First-principles data

DFT-HSE06 predicts that a zinc substitutional on mercury (site 1 of 2) in LiHg2AlSe4 [I-4, no. 82] (1 out of 10) has a computed widest band gap in the vicinity of the Fermi level of 2.000 eV and a computed gap between the highest occupied and lowest unoccupied levels of 2.000 eV.

vdW-DF3-opt1 gives substitutional indium in fcc metallic silver (1 out of 27) (remark: doubtful: it includes the strain energy of another functional's geometry) a substitution energy of -0.2 eV.

DFT-PBEsol gives TiNi2Si2 [P4/nmm, no. 129] an electronic DOS in a window of about ±0.2 eV centered on the Fermi energy of 0.593 states/eV per atom.

HLE17 gives a sulfur substitutional on arsenic in ordered GaP0.25As0.5Sb0.25 [P-4m2, no. 115] (1 out of 8) a computed widest band gap in the vicinity of the Fermi level of 0.268 eV and a computed gap between the highest occupied and lowest unoccupied levels of 0.000 eV.

PET-OMAD-S (machine-learned potential) predicts that a (0 0 1) slab of MoRu6Al5 [Immm, no. 71] (19.0-Å-thick slab) has a γ_surf of 2.4 J m-2.

DFT-r2SCAN gives the (001) surface of HfTi4C2N3 [C2/m] (14.5 Å film) a vacuum work function of 3.7 eV.

DFT-PBEsol predicts that BaSrRu2O6 [Imm2] has a computed band gap of 0.0 eV.

SevenNet-0 (machine-learned potential) predicts that a neutral missing oxygen atom (site 3 of 3) in La3InO3 [C2/m, no. 12] (28 atoms per supercell, pure elements as reference) has an E_f of 5.7 eV.

PET-OMat-S (machine-learned potential) gives a neutral missing silicon atom (site 3 of 5) in GeSi5 [P63mc, no. 186] (Ge-rich limit, 48-atom supercell) (remark: doubtful: the cell, or its vacuum, may be too small for this result) an E_f of 2.9 eV.

DFT-r2SCAN gives a neutral missing boron atom (next to 1 N) in GaB2NAs2 [P3m1, no. 156] (simulation box of 54 atoms) an average outward displacement of the defect's nearest neighbors of 0.242 Å and a largest host-atom relaxation distance of 0.242 Å.

DFT-PBEsol gives neutral copper at an interstitial site in Au2SnSb2 [R-3m, no. 166] (simulation box of 35 atoms) an electronic DOS in a window of about ±0.4 eV centered on the Fermi energy of 0.468 states/eV per atom.

MACE-MPA-0 (machine-learned potential) gives a (11-20) slab of lead sulphide (PbS) [P63/mmc, no. 194] (12.2-Å-thick slab) a γ_surf of 0.3 J m-2.